DFT results

| Crystal | Symmetry | System | Method | Remark | Result |
|---|---|---|---|---|---|
| C₂H₆Cd | P2₁/c | 1 GPa | r2SCAN+D3(BJ) | doubtful | average electron effective mass 0.77 m₀ |
| stannic sulfide (SnS₂) | P2₁/c | - | rVV10 | - | volume per atom 30 Å³ per atom |